formula  symmetry  case  theory  remark  lattice thermal conductivity perpendicular to the c axis at 300 K [W/m-K]
BeZnS2  R3m  +1.5% uniaxial strain along [0001]  DFT (PBEsol)  doubtful  28.51